HSE06 on r2SCAN geometries run on amorphous InGaZnO4, O atom (bonded to 1 In and 2 Ga; to 1 In, 2 Ga and 1 Zn without the defect; 2.83 Å from the defect) at an O vacancy (charge 0; the missing O was bonded to 1 In, 1 Ga and 1 Zn; nearest metals Zn at 1.6 Å, Ga at 1.9 Å, In at 1.9 Å, Ga at 2.6 Å and Ga at 3.0 Å) (remark: such values missed their lab check; a learned potential made the glass) finished: ¹⁷O quadrupole coupling constant (C_Q) = 4.63 MHz